rev-vdW-DF2 predicts that CHOH adsorbed on Rh(211) precovered with 1.7 (EtCp) per nm² (1.78 nm² cell) has a nearest-neighbour C_ads–Rh_surf distance of 2.04 Å, an internal C-H bond length of the adsorbate of 1.11 Å, an internal C-O bond length of the adsorbate of 1.36 Å and an internal O-H bond length of the adsorbate of 1.00 Å.